compound & space group & system & functional & remark & result \\
\hline
TiBi4 & C2/c & - & r2SCAN & - & shortest interatomic contact 2.918 Å \\
tetragonal TiV$_{2}$ (110) surface & I4/mmm, #139 & d$_{slab}$ = 6.4 Å & r2SCAN & - & surface energy per unit area 2.39 J/m² \\
tetragonal SrPt$_{2}$GaGe & P4/nmm, #129 & neutral Pt vacancy (4-fold site), relative to the pure elements, supercell of 30 atoms & PET-OMat-S (machine-learned potential) & - & formation enthalpy 1.28 eV \\
Co8Au & I4/mmm & - & PBEsol & - & unit-cell edge length a 7.536 Å; lattice parameter c 3.544 Å; density 11.03 g/cm^3; ⟨d$_{NN}$⟩ 2.390 Å; shortest interatomic contact 2.358 Å \\
trigonal Ti$_{5}$TaAl$_{2}$C$_{4}$ & P$\bar{3}$m1, #164 & - & HSE03 & - & density of states N(E) averaged over approximately E$_{F}$ ± 0.4 eV 0.289 states/eV per atom \\
orthorhombic ordered GaAs$_{0.5}$Sb$_{0.5}$ & Pmn2$_{1}$, #31 & Ge on the Ga site (site 3 of 4), 1 of 16 replaced & r2SCAN+D3(BJ)-ATM & doubtful & substitutional energy 1.42 eV \\
triclinic PbFe$_{2}$P$_{4}$O$_{14}$ & P$\bar{1}$, #2 & - & HSE06 & not the ground state & theoretical widest DOS gap near the Fermi level E$_{F}$ 3.745 eV; theoretical E$_{gap}$ (HOMO-LUMO) 3.745 eV; largest local spin magnetic moment μ$_{spin}$ 4.242 μB \\
BaRuZnP & - & (100) film, about 8 Å thick (on the ordered crystal's own axes) & HSE06 & - & work function φ 2.85 eV \\
Mg2ZrTiO6 & P21/c & - & rigid-ion Morse (force field) & - & Debye temperature from elastic constants 713.3 K \\
orthorhombic NaNbO$_{3}$ & Pmc2$_{1}$, #26 & neutral O vacancy (site 1 of 4), calculated in a cell of 40 atoms & r2SCAN & - & maximum host-atom displacement 0.283 Å \\
orthorhombic KSrNb$_{2}$O$_{6}$ & Cmmm, #65 & C on the O site (site 1 of 2), 1 of 18 replaced & r2SCAN & - & unit-cell edge length a 8.031 Å; lattice parameter b 8.021 Å; lattice parameter c 4.072 Å; average of the 2 shortest interatomic distances from the doping site 1.949 Å; relative change in volume per atom 1.274 % \\
tetragonal EuZn$_{2}$Sn$_{2}$ (100) surface & P4/nmm, #129 & d$_{slab}$ = 9.1 Å & PBEsol & - & total magnetic moment per atom 1.38 μB/atom \\
trigonal Sr$_{3}$Fe$_{2}$GaO$_{9}$ & P$\bar{3}$m1, #164 & Ni on the Fe site, 1 of 6 replaced & r2SCAN+rVV10 & - & density of states N(E) averaged over approximately E$_{F}$ ± 0.4 eV 0.158 states/eV per atom; spin polarization around the Fermi energy 34.94 %; total magnetic moment per cell 17.02 μB; largest local spin magnetic moment μ$_{spin}$ 2.807 μB \\
LiPoO2Br & P21/m & (001) surface, 7.2 Å film & HSE06 & - & electron affinity χ 3.76 eV \\
orthorhombic W$_{4}$NbMoGe$_{4}$Si$_{8}$ & Amm2, #38 & - & rSCAN & - & V/N 14.1 Å3/atom \\
hexagonal CrSnO$_{2}$ & P6$_{3}$/mmc, #194 & - & HSE06 & doubtful & density of states N(E) averaged over approximately E$_{F}$ ± 0.4 eV 0.110 states/eV per atom \\
hexagonal RbCaCO$_{3}$F (11$\bar{2}$0) surface & P$\bar{6}$m2, #187 & d$_{slab}$ = 12.8 Å & HSE06 & - & electron affinity χ 1.27 eV \\
monoclinic InGa$_{2}$AlO$_{6}$ (010) surface & C2/c, #15 & d$_{slab}$ = 9.0 Å & sX-LDA & - & theoretical lowest direct band-gap energy E$_{dir}$ 2.635 eV \\
Ba2EuReO6 & Fm-3m & (110) surface, 6.0 Å film & r2SCAN & not the ground state; doubtful: it includes the strain energy of another functional's geometry & surface energy per unit area 0.95 J/m² \\
tetragonal Nb$_{2}$IrSi$_{2}$ (100) surface & P4/mbm, #127 & d$_{slab}$ = 6.1 Å & r2SCAN+SOC & - & density of states N(E) averaged over approximately E$_{F}$ ± 0.2 eV 0.572 states/eV per atom \\
Mg3Cd2HgTe6 & P3m1 & neutral Cd-on-Mg antisite (site 3 of 3), 48-atom cell & HSE06 & - & theoretical widest DOS gap near the Fermi level E$_{F}$ 1.327 eV; theoretical E$_{gap}$ (HOMO-LUMO) 1.327 eV \\
Sc$_{2}$Ag$_{2}$C & - & film with its surfaces parallel to the (11$\bar{2}$0) planes, roughly 10 angstroms thick, using the ordered phase's crystallographic axes & BEEF-vdW & - & work function φ 3.32 eV \\
tetragonal YNi$_{2}$Cu$_{4}$ & I4/mmm, #139 & - & r2SCAN & - & density of states N(E) averaged over approximately E$_{F}$ ± 0.2 eV 0.476 states/eV per atom \\
orthorhombic SnGeTe$_{3}$ & Ima2, #46 & - & MACE-MPA-0 (machine-learned potential) & doubtful: it relaxed to a cell whose proportions differ from the given one's by over 8% & V/N 34.7 Å3/atom \\